Task: estimate the r²SCAN+rVV10 result for the InP(110) surface carrying 1.4 adsorbed chlorine atoms per nm², with no adsorbates beforehand (in-plane supercell area: 1.47 nm2).
Answer: q_Cl from Bader charge analysis, averaged over added Cl with 1 P in the first coordination shell -0.58 e and average Cl–P distance for added Cl with 1 bonded P neighbours 2.079 Å

Task: estimate the r²SCAN+rVV10 result for hydroxylated β-Ga2O3(010), with 5.8 terminal OH and 5.8 bridging OH per nm², after replacing 11.6 OH per nm² by F (1.37 nm² cell) (remark: a rebuilt layer, which a real surface needn't reach).
Answer: q_F from Bader charge analysis, averaged over added F with 2 Ga in the first coordination shell -0.74 e and average F–Ga distance for added F with 2 bonded Ga neighbours 1.893 Å

Q: What does r²SCAN+rVV10 give for bixbyite-type In2O3(111) with 6.8 HBr per nm² adsorbed on the clean surface (in-plane supercell area: 1.78 nm2) (remark: a rebuilt layer, which a real surface needn't reach)?
A: The q_H from Bader charge analysis, averaged over added H with 1 O in the first coordination shell is 0.61 e and the average H–O distance for added H with 1 bonded O neighbours is 0.981 Å.

Q: What does r²SCAN+rVV10 give for a rearranged OH-bearing amorphous InGaZnO4 surface at an adsorbed HF coverage of 0.9 nm⁻² (in-plane supercell area: 1.16 nm2) (remark: one patch of a glass that a learned potential made)?
A: The q_F from Bader charge analysis, averaged over added F with 1 Ga in the first coordination shell is -0.79 e and the average F–Ga distance for added F with 1 bonded Ga neighbours is 1.836 Å.

Q: What does r²SCAN+rVV10 give for rearranged F-containing amorphous HfO2 after replacement of 0.8 O/nm² with 2 F each (in-plane supercell area: 1.20 nm2) (remark: one patch of a glass that a learned potential made)?
A: The Bader charge averaged over added fluorine atoms that each bind 2 Hf and sit over 0.6 Å below one or more of those is -0.77 e and the mean F–Hf bond distance for added F coordinated to 2 Hf and lying more than 0.6 Å below at least one of them is 2.157 Å.

Q: What does r²SCAN+rVV10 give for Si0.5Ge0.5(100)-(2×1), with one H on each dimer atom, after replacing 1.6 H per nm² by I (1.23 nm² cell) (remark: one random arrangement of the alloy)?
A: The q_I from Bader charge analysis, averaged over added I with 1 Ge in the first coordination shell is -0.36 e and the average I–Ge distance for added I with 1 bonded Ge neighbours is 2.554 Å.

Q: What does r²SCAN+rVV10 give for AlN(10-10), with one NH2 on each top Al and one H on each top N, after replacing 4.3 NH2 per nm² by F (in-plane supercell area: 0.93 nm2)?
A: The q_F from Bader charge analysis, averaged over added F with 1 Al in the first coordination shell is -0.89 e and the average F–Al distance for added F with 1 bonded Al neighbours is 1.675 Å.

Task: estimate the r²SCAN+rVV10 result for β-Si3N4(0001) with 6.0 NH2 and 6.0 NH per nm², after adsorbing 1.3 HF per nm² (in-plane supercell area: 1.50 nm2).
Answer: q_F from Bader charge analysis, averaged over added F with 1 Si in the first coordination shell -0.89 e and average F–Si distance for added F with 1 bonded Si neighbours 1.612 Å